Compound & System & Theory & Remark & Result \\
\hline
amorphous In-Ga-Zn oxide (In:Ga:Zn = 10:1:1) & O atom (bonded to 3 In; 3.34 Å from the defect) at an O vacancy holding one H (charge +1; as H on metal; the missing O was bonded to 4 In; nearest metals In at 2.0 Å, In at 2.3 Å, In at 2.6 Å, In at 2.7 Å and Ga at 3.4 Å) & r2SCAN & such values missed their lab check; a learned potential made the glass & ¹⁷O quadrupole coupling C_Q (eQV_zz/h) 4.78 MHz; asymmetry parameter η of the electric field gradient tensor 0.60 \\
rearranged model of F-containing a-Al₂O₃ with O replaced at an areal density of 1.8 nm⁻² by 2 F per O & reaction O(surface) + 2 HF(g) → 2 F(surface) + H2O(g), periodic surface cell, 1.11 nm² in area & RPBE//r2SCAN+rVV10 & not checked against measurements; a rebuilt layer, which a real surface needn't reach; one patch of a glass that a learned potential made & mean differential reaction energy over the range from zero to this coverage -1.12 eV; mean energy change of the reaction on going from 0.9 nm⁻² to this coverage -1.00 eV \\
4-atom W nanocluster on a single-layer 1T-PtSe₂ nanosheet & most stable configuration found, no reaction with the surface & HSE06+D3(BJ)//r2SCAN+rVV10 & the same calculation in r2SCAN+rVV10 missed its lab check; rests on an intact structure that is metastable against reacting with the surface & per-atom atomization energy of the supported cluster, to free atoms and the bare surface 4.58 eV; dissociation energy into adsorbed 2-atom and 2-atom clusters 4.37 eV \\
gaseous NiCpF⁺ & doublet, cation of: (cyclopentadienyl)fluoronickel & PBE0-D3(BJ)//ωB97X-D3(BJ) & - & E_elec(S = 3/2) − E_elec(S = 1/2) 0.49 eV \\